At the r2SCAN+U level, LaCu3Cr4O12 in Im-3 shows an elastic modulus (E) of 313 GPa.
According to r2SCAN+rVV10, monoclinic UNa2Te2O10 in C2/m has an elastic modulus (E) of 101 GPa.
At the r²SCAN level, Cu2Sb-type dimanganese antimonide shows an elastic modulus (E) of 50 GPa.